According to r²SCAN, a (1 0 0) slab of Ag2 Ca1 Zn2 [I4/mmm] (thickness t = 8.3 Å) has a calculated band gap of 0.0 eV.
At the HSE06 level, Cs2IrOCl5 [Cmcm] shows a calculated band gap of 2.8 eV.